Compound; Space group; Theory; Remark; Alloy formation enthalpy from the P21/m parent compounds ZrTe3 and TiTe3 [meV per atom]
ZrTi3Te12; Cm; DFT-r2SCAN; doubtful: it includes the strain energy of another functional's geometry; 6.378